Simulation summary

ZnBe4Se5 (R3m), (11-20) surface
functional: r²SCAN
ionisation energy: 6.0 eV

F4 Na2 Ni1(111) surface (Pbam, orthorhombic)
functional: r²SCAN
ionisation energy: 5.4 eV

HfSnO4 (P2/c), (11-1) surface
functional: r²SCAN
ionisation energy: 7.2 eV

Au1 Sb1 Te1(001) surface (P2_12_12_1, orthorhombic)
functional: r2SCAN+rVV10
ionisation energy: 5.0 eV

Ga2 Hg1 S2(0001) surface (R-3m, rhombohedral)
functional: r2SCAN+rVV10
ionisation energy: 6.3 eV

MgTiN2 (R-3m), (10-14) surface
functional: r²SCAN
ionisation energy: 4.3 eV

ZnIn2SnAs4 (I-42m), (102) surface
functional: r2SCAN+rVV10
ionisation energy: 5.1 eV

Ge1 Te1(010) surface (Cmc2_1, orthorhombic)
functional: r2SCAN+D4
ionisation energy: 4.9 eV

Nb1 O10 V3(110) surface (I4/mmm, tetragonal)
functional: r2SCAN+rVV10
ionisation energy: 7.1 eV

C1 Cl2 Mo2(0001) surface (P-3m1, trigonal)
functional: r2SCAN+rVV10
ionisation energy: 4.8 eV

FeTeSe (Pmn21), (110) surface, no spin
functional: r2SCAN+rVV10
ionisation energy: 4.8 eV

Ir1 S1 Si1(100) surface (P2_1/c, monoclinic)
functional: r2SCAN+rVV10
ionisation energy: 5.7 eV

Ga2 S3(0001) surface (R-3m, rhombohedral)
functional: r2SCAN+rVV10
ionisation energy: 6.9 eV

K2Hf3O6(O2) (P-1), (001) surface
functional: r²SCAN
ionisation energy: 3.5 eV

Mo1 O9 Te3(0001) surface (R-3, rhombohedral)
functional: r2SCAN+rVV10
ionisation energy: 6.6 eV

Ge1 O4 Ti1(11-1) surface (P2/c, monoclinic)
functional: r²SCAN
ionisation energy: 7.7 eV

N3 W1 Y1(11-20) surface (R3c, rhombohedral)
functional: r²SCAN
ionisation energy: 5.8 eV

γ-Li3PS4(110) surface
functional: r2SCAN+rVV10
ionisation energy: 6.0 eV

Cs2 Pd3 Se6 Sn1(0001) surface (R-3m, rhombohedral)
functional: r2SCAN+rVV10
ionisation energy: 3.3 eV

Ba3 O8 P2(0001) surface (R-3m, rhombohedral)
functional: r²SCAN
ionisation energy: 4.5 eV

Ga2 Li1 P1 S2(010) surface (Cmc2_1, orthorhombic)
functional: r²SCAN
ionisation energy: 5.3 eV

Bi2O3 (P-421c), (101) surface
functional: r²SCAN
ionisation energy: 5.0 eV

Al1 F1 Te1(001) surface (Pbca, orthorhombic)
functional: r2SCAN+rVV10
ionisation energy: 7.0 eV

Al1 Ge8 Sb1(010) surface (Pmn2_1, orthorhombic)
functional: r2SCAN+rVV10
ionisation energy: 4.4 eV